Calculated properties

At the r2SCAN level, F1 H2 La1 O2 (No. 11) shows an O–H nearest-neighbor distance of 0.96 Å and a La–F nearest-neighbor distance of 2.48 Å.
At the r2SCAN level, Ag1 Cu2 F9 K3 (No. 164) shows a Cu–F nearest-neighbor distance of 1.93 Å, an Ag–F nearest-neighbor distance of 2.25 Å and a K–F nearest-neighbor distance of 2.85 Å.
According to r2SCAN, NdCu3Ru4O12 (Im-3) has a Cu–O nearest-neighbor distance of 1.93 Å, a Ru–O nearest-neighbor distance of 2.00 Å and a Nd–O nearest-neighbor distance of 2.61 Å.
At the r²SCAN+U level, B1 Ni3 O5 (No. 10) shows a B–O nearest-neighbor distance of 1.37 Å and a Ni–O nearest-neighbor distance of 1.94 Å.
At the r2SCAN level, V4W (R-3m) shows a shortest V–V bond length of 2.59 Å and a V–W nearest-neighbor distance of 2.60 Å.
At the r2SCAN level, Cu5 Ga2 Zn1 (No. 139) shows a shortest Cu–Cu bond length of 2.52 Å, a Cu–Zn nearest-neighbor distance of 2.52 Å and a Cu–Ga nearest-neighbor distance of 2.55 Å.
According to r2SCAN, Pd1 Pt1 Zr2 (No. 31) has a Zr–Pd nearest-neighbor distance of 2.75 Å and a Zr–Pt nearest-neighbor distance of 2.79 Å.
At the r²SCAN+U+rVV10 level, Cd1 Cl4 Mn1 (No. 166) shows a Mn–Cl nearest-neighbor distance of 2.56 Å and a Cd–Cl nearest-neighbor distance of 2.62 Å.